{"formula": "Po3Bi2", "case": "sheet", "xc": "TM", "calculated minimum direct band gap [eV]": 0.707}
{"formula": "Ca2In2S5", "case": "sheet, two layers, parallel, S over In", "xc": "GW (G0W0 from r2SCAN)", "calculated minimum direct band gap [eV]": 2.354}